Task: estimate the GGA-PBEsol result for Be2GeSiAs2P2 in P1.
Answer: V/N 18 Å^3/atom

Q: What does GGA-PBEsol give for monoclinic Cs1 I3 Zn1 in C2/m?
A: The V/N is 42 Å^3/atom.

Task: estimate the GGA-PBEsol result for Be2SnPbPAs3 in P1.
Answer: V/N 22 Å^3/atom

Task: estimate the HSE06 result for Ti2VTa2C5 in Cm.
Answer: V/N 10 Å^3/atom

Q: What does GGA-PBEsol give for monoclinic Mg2 Pb3 Pd8 Sn1 Y2 in Cm?
A: The V/N is 18 Å^3/atom.

Task: estimate the r²SCAN result for Hf2In5 in P4/mbm.
Answer: V/N 23 Å^3/atom

Q: What does HSE06 give for Ag8Ga2Sb in C2/m?
A: The V/N is 18 Å^3/atom.

Task: estimate the rev-vdW-DF2 result for HfTaSSe3 in Pm.
Answer: V/N 22 Å^3/atom

Q: What does GGA-PBEsol give for tetragonal Rh4 Ti1 Zr3 in P4/mmm?
A: The V/N is 16 Å^3/atom.

Q: What does r²SCAN give for orthorhombic C2 Nb1 W1 in Imm2?
A: The V/N is 11 Å^3/atom.

Q: What does HSE06 give for MgCo2As2 in Fmmm (remark: doubtful)?
A: The V/N is 15 Å^3/atom.

Q: What does PET-OMat-S+D3(BJ) (machine-learned potential) give for CdHg4S2Se3 in Imm2?
A: The V/N is 28 Å^3/atom.